First-principles data

Task: estimate the SCAN result for an ultrathin sheet of Al2MgH8 (space group P-3m1) (1 layer thick).
Answer: ionization energy 8.19 eV

Q: What does DFT-r2SCAN give for substitutional silicon on the arsenic site (site 1 of 4) in In5PAs4 (space group Cm) (1-in-12 replacement)?
A: The cell length a is 7.430 Å, the lattice constant b is 4.290 Å, the c-axis lattice parameter is 17.67 Å, the mean dopant-site bond length (CN = 4) is 2.568 Å and the volume change per atom is -0.175 %.

Q: What does DFT-PBEsol give for a neutral carbon vacancy in TiBeCTe (space group R3m) (28 atoms/cell)?
A: The average displacement of first-nearest-neighbor atoms away from the defect site is 0.722 Å and the maximum host-atom displacement Δr_max is 0.952 Å.

Task: estimate the DFT-PBE result for CdPbTe2 (space group R-3m).
Answer: B0 43 GPa